Simulation summary

* β-Ga2O3 (C2/m, no. 12), vacancy–Ti defect pair (V_O–Ti_Ga): r2SCAN metastable ε(+3/+2) − E_v 2.35 eV, metastable ε(+2/+1) − E_v 0.94 eV
* m-HfO2, N–C defect pair (N_O–C_O): HSE06 (remark: the host may rearrange around C_O–N_O(+5); a level of C_O–N_O may be missing) metastable ε(+5/+4) − E_v 3.29 eV, metastable E_c − ε(+5/+4) 2.39 eV
* sapphire (Al2O3), vacancy–Ga defect pair (V_O–Ga_Al): HSE06 metastable ε(+2/+1) − E_v 3.25 eV, metastable E_c − ε(+2/+1) 4.85 eV, metastable ε(+1/0) − E_v 3.20 eV, metastable E_c − ε(+1/0) 4.90 eV
* wurtzite GaN (P63mc, no. 186), Mg–F defect pair (Mg_Ga–F_N): r2SCAN metastable ε(0/-1) − E_v 2.26 eV
* monoclinic ZrO2 (P21/c), Ca on Zr's site next to Nb on Zr's site: r2SCAN metastable ε(0/-1) − E_v 0.09 eV
* ordered Hf0.5Zr0.5O2 (Pc, no. 7), vacancy–Si defect pair (V_Hf–Si_Hf), an ordered alloy: r2SCAN (remark: Si_Hf–v_Hf(-4) may not be converged) metastable ε(-3/-4) − E_v 0.83 eV